First-principles data

At the HSE06 level, a (010)-oriented Rb<sub>2</sub>SrSn<sub>2</sub>Se<sub>4</sub> surface in C2/m (8.4-Å-thick slab) shows an ionization potential (IP) of 4.37 eV.
According to vdW-DF3-opt2, a nanosheet of Sb<sub>2</sub>S<sub>2</sub>Te in R3m (1L) (remark: doubtful) has an ionization potential (IP) of 5.22 eV.
At the WC level, the (001) surface of Ge2Si3 in C2/c (12.4 Å film, hydrogen-capped) shows an ionization potential (IP) of 4.62 eV.
At the HSE06 level, a (100)-oriented LiBaGaP<sub>2</sub> surface in C2/m (10.8-Å-thick slab) shows an ionization potential (IP) of 3.68 eV.
According to rVV10, a nanosheet of SbSeCl in R-3m (5-layer slab) (remark: doubtful) has an ionization potential (IP) of 6.42 eV.
At the HSE06 level, a (010)-oriented cobalt pyrovanadate surface in C2/m (8.5-Å-thick slab) shows an ionization potential (IP) of 7.22 eV.
According to HSE06+D3, a nanosheet of MgVI<sub>4</sub> in P2/m (1L) has an ionization potential (IP) of 6.40 eV.
According to PBEsol, a (100)-oriented Cd<sub>2</sub>Hg<sub>2</sub>ZnS<sub>5</sub> surface in I-4m2 (6.1-Å-thick slab) has an ionization potential (IP) of 5.64 eV.
According to mBEEF, a nanosheet of Ge<sub>2</sub>O<sub>3</sub> in R-3 (1L) has an ionization potential (IP) of 6.49 eV.
According to LDA, a nanosheet of WMoO<sub>6</sub> in Pm (1L) (remark: doubtful) has an ionization potential (IP) of 9.03 eV.
According to MS-B86bl, a (010)-oriented GaAl<sub>2</sub>N<sub>3</sub> surface in Cc (14.1-Å-thick slab) has an ionization potential (IP) of 5.61 eV.
At the HSE06+D3 level, a nanosheet of Hf<sub>2</sub>S<sub>3</sub>Te in C2/m (2-layer slab) shows an ionization potential (IP) of 5.39 eV.
At the HSE06 level, the (100) surface of SrAu2SiSe4 in I222 (6.6 Å film) shows an ionization potential (IP) of 6.22 eV.
At the WC level, a (001)-oriented SrPtH<sub>4</sub> surface in Immm (10.5-Å-thick slab) shows an ionization potential (IP) of 6.00 eV.
At the N12 level, the (100) surface of Cs2SnCl4Br2 in I4/mmm (3.8 Å film) shows an ionization potential (IP) of 6.46 eV.
According to PBEsol, a neutral bromine monovacancy in a sheet of ZrSHBr (supercell size: 48 atoms) (remark: doubtful) has an ionization potential (IP) of 6.04 eV.